Simulation summary

Formula	Space group	System	Theory	Remark	Result	experiment
Mg2ZnO3	I4/mmm	N substituting for O (next to 2 Mg and 4 Zn), under +0.75% of biaxial strain in the (001) plane, 6.67% N	PBE	-	largest atomic spin magnetic moment 0.143 μB	-
Al2GaB2N5	R3m	C dopant on a N site (C_N) (site 3 of 5), x_C = 20%	vdW-DF-cx	-	calculated ε(lowest unoccupied) − ε(highest occupied) 0.000 eV	-
Al5ScN6	C2/m	S dopant on a N site (S_N) (site 2 of 2), sublattice concentration 1/18	HSEsol	doubtful	net magnetic moment of the simulation cell (spin only) 0.250 μB; largest atomic spin magnetic moment 0.114 μB	-
GeBiSbTe4	R3m	2D slab, layer number N = 1	rev-vdW-DF2	doubtful	ionization potential 5.35 eV	-
TiGeSi	Fdd2	-	LDA	-	N(E) within ~0.2 eV of E_F 0.372 states/eV per atom	-
AlNaSi	Cmme	Sn dopant on a Si site (Sn_Si), -1% biaxial strain in the (110) plane, 1/8 doping	rSCAN	-	N(E) within ~0.4 eV of E_F 0.118 states/eV per atom	-
PtLi(11-20) surface	P-6m2	4.1-Å-thick slab	PBE	-	WF 4.06 eV	-
GaTlTe2(100) surface	I4/mcm	12.5-Å-thick slab	GLLB-SC	-	calculated smallest direct gap 1.675 eV	-
Sn2Cu3Ag3	Pmm2	neutral vacancy on the Sn sublattice (V_Sn) (site 1 of 2), biaxially strained by -0.75% in the (100) plane (ordered-cell indices), supercell of 32 atoms, chemical potentials of the pure elements	PBE	doubtful: it includes the strain energy of another functional's geometry	E_form 0.65 eV	-
FeCoBaAs2(100) surface	I-4m2	5.8-Å-thick slab	BLYP	doubtful	N(E) within ~0.2 eV of E_F 1.079 states/eV per atom	-
NiCoSi2	Pmc21	-	SevenNet-0 (machine-learned potential)	-	E_f -0.56 eV atom⁻¹	-
FePd	P63/mmc	-	PBEsol	-	longitudinal sound velocity v_l (polycrystalline) 5.413 km s⁻¹; transverse wave speed c_T in a polycrystalline solid 2.811 km s⁻¹; Debye temperature from elastic constants 395.1 K	-
Ta2O5(110) surface	Cmmm	3.7-Å-thick slab	RPBE	-	ionization potential 6.53 eV	-
InTe	P63/mmc	sheet, 1 layer	LDA	-	electron affinity 4.24 eV	-
BiSb5Se2Te7	Cm	-	LDA	doubtful: the gap is so narrow that the bands may be crossed or inverted	calculated bandgap 0.10 eV	-
ordered Si0.5Ge0.5O2	Cmmm	neutral vacancy on the Ge sublattice (V_Ge), 24 atoms per supercell	PBE	doubtful: the moment doesn't fit the electron count, so bands are partly filled on this k-mesh	net magnetic moment of the simulation cell (spin only) 0.507 μB; largest atomic spin magnetic moment 0.060 μB	-
ordered Sn0.5Si0.5O2	Cmmm	N dopant on an O site (N_O) (next to 1 Si), +0.8% biaxial strain in the (001) plane ({001} in the parent tetragonal cell), 1/16 doping	PBEsol	-	a 6.329 Å; b 6.487 Å; unit-cell parameter c 2.953 Å; mean separation between the doped site and its nearest neighbour (NN) 1.791 Å; relative change in volume per atom 0.442 %	-
Ni5Pt2IrSi8	Pm	neutral antisite Pt on the Ni sublattice (Pt_Ni) (site 2 of 5), 32-atom host supercell, chemical potentials taken from the elemental phases	r2SCAN	-	E_form -0.42 eV	-
NiRuSi2	P21	-	PET-OMat-S (machine-learned potential)	-	V/N 12.3 Å³/atom	-
Ba2H6CoO6	P21/c	neutral H vacancy (site 3 of 3), 30-atom cell	HSE06	doubtful	calculated largest gap near E_F 3.175 eV	-
TaLaMg2O6(11-20) surface	R-3	5.6-Å-thick slab	PBEsol	-	mean distance to the closest neighbouring atom 1.932 Å; geometric slab thickness excluding atomic radii 5.602 Å; shortest interatomic distance d_min 1.866 Å	-
SnPbGe2Bi4Te10	P1	-	PET-OMAD-S (machine-learned potential)	-	V/N 32.6 Å³/atom	-
GeSiN2O	Cm	(010) surface, 9.0 Å film	PBE	-	γ_surf 1.76 J m⁻²	-
4H-SiC(10-10) surface	-	5.3 Å film with H-terminated surfaces	HSE06@PBE	-	calculated bandgap 4.21 eV	bulk SiC (4H, P63mc): band gap = 3.25 eV (298 K)
CoFe	R-3m	-	PBE	-	magnetic moment 2.08 μ_B/atom	CoFe (Pm-3m): saturation moment per atom = 2.5 μB (0 K)
CuCa2O3(001) surface	Immm	12.0-Å-thick slab	PBEsol	-	WF 2.69 eV	-
ordered Ca0.75Sr0.25(111) surface	Pm-3m	12.9-Å-thick slab	r2SCAN	-	mean distance to the closest neighbouring atom 3.951 Å; geometric slab thickness excluding atomic radii 10.03 Å; shortest interatomic distance d_min 3.928 Å	-
Cd3Zn5S5Se3	Cm	-	PBE	-	Zn–neighbour distance averaged over the 4 closest atoms 2.428 Å	-
wurtzite CdS	P63mc	Se dopant on a S site (Se_S), sublattice concentration 1/18	r2SCAN+rVV10	-	calculated largest gap near E_F 1.595 eV; calculated ε(lowest unoccupied) − ε(highest occupied) 1.595 eV	undoped CdS (wurtzite, P63mc): band gap = 2.5 eV
GeO2	-	slab cut parallel to the (101) plane, thickness ~7 Å, S replacing the outermost O atoms	HSE06	-	ionization potential 6.90 eV	-
alpha-WSi2(110) surface	-	6.8-Å-thick slab	optB88-vdW	doubtful: it includes the strain energy of another functional's geometry	γ_surf 2.33 J m⁻²	-
V3Ta3B4	P2/m	neutral vacancy on the B sublattice (v_B) (site 1 of 2), 30 atoms per supercell	r2SCAN	-	N(E) within ~0.4 eV of E_F 0.424 states/eV per atom	-